r²SCAN shifted to the HSE06 gap with spin–orbit coupling predicts that HIO2Pb2 in C2/m, no. 12 has a static refractive index n(0) of 2.19, a high-frequency relative permittivity of 4.80, a n(589 nm) of 2.35, a long-wavelength birefringence of 0.306, an optical anisotropy Δn (589 nm) of 0.419 and a direct absorption edge (α = 1 μm⁻¹) of 2.82 eV.

r²SCAN predicts that AsF4KO in P21/c, no. 14 has an avg. Bader charge (K) of 0.93 e, an avg. Bader charge (As) of 3.11 e, an avg. Bader charge (O) of -1.17 e and an avg. Bader charge (F) of -0.71 e.

r²SCAN+rVV10 gives potassium indium protactinium chloride (KInPaCl6) in P-31c, no. 163 an electron density-of-states effective mass of 15 m_e, a conduction band effective density of states Nc at room temperature of 1.5e+21 cm^-3, a ΔE to next CB (same spin) of 0.00 eV, an energy distance to the bottom of the conduction band of opposite spin of 0.34 eV, a hole DOS effective mass of 21 m_e and a NV (300 K) of 2.4e+21 cm^-3.

r²SCAN predicts that Sr6La4Zn3Ru2O20 in P1 has a total magnetic moment per atom of 0.0 μB/atom.

r²SCAN gives LaNi3Al9 intermetallic in R32, no. 155 a Vzz(La) of -1.41 ×10²¹ V/m², an asymmetry parameter of the electric field gradient at La of 0.00, a La quadrupolar coupling magnitude of 7.01 MHz, a highest NQR transition frequency for La of 1.50 MHz, a Vzz(Ni) of 0.71 ×10²¹ V/m² and an asymmetry parameter of the electric field gradient at Ni of 0.17.

r²SCAN predicts that Cl3O10Se2Sm5 in C2/m, no. 12 has an electron density-of-states effective mass of 3.5 m_e, a conduction band effective density of states Nc at room temperature of 1.6e+20 cm^-3, an energy separation between the two lowest conduction bands of 0.23 eV, a hole effective mass mh* of 2.1 m_e, a hole DOS effective mass of 7.8 m_e and a NV (300 K) of 5.4e+20 cm^-3.

HSE predicts that GaHRbSb in P3m1, no. 156 has a calculated smallest direct band-gap energy Eg,dir of 1.44 eV, a calculated band gap including spin-orbit coupling of 1.23 eV and a calculated direct band gap with SOC of 1.23 eV.

r²SCAN+U+rVV10 predicts that CsAgFe2I8 in P-3 has a largest magnetic moment from the spin density integrated over an atomic sphere of 3.80 μ_B.

r²SCAN predicts that Zr8Fe2Zn intermetallic in C2/m, no. 12 has a free-carrier plasma frequency of 1.72 eV, a vF,rms of 1.68 ×10⁵ m/s, a ρ·λ of 30.5 ×10⁻¹⁶ Ω m², a smallest principal plasma frequency of 1.63 eV, a highest plasma frequency ωp in any direction of 1.85 eV and a resistivity–mean free path product along the best axis of 27.4 ×10⁻¹⁶ Ω m².

r²SCAN+rVV10 predicts that In2ZrI4Cl2 in C2/m has a 5s-projected electron count per In site in the occupied bands of 2.0, an indium 5s band centre (filled states only, valence band top at zero) of -2.47 eV, a 5p-projected electron count per In site in the occupied bands of 0.9, a 4d-projected electron count per Zr site in the occupied bands of 2.6, a 5p-projected electron count per I site in the occupied bands of 5.2 and an iodine 5p band centre (filled states only, valence band top at zero) of -1.73 eV.

r²SCAN gives AsPRu in Pmn21, no. 31 a Pugh's ductility index (B/G) of 1.35, a longitudinal wave velocity of 7.00 km s⁻¹, a vt of 4.28 km s⁻¹, a Debye sound velocity vD of 4.72 km s⁻¹, a Debye characteristic temperature of 561 K and a minimum lattice thermal conductivity κ_min of 1.4 W/(m K).

r²SCAN gives BaPd intermetallic in Cmcm, no. 63 a formation enthalpy of -0.6 eV per atom.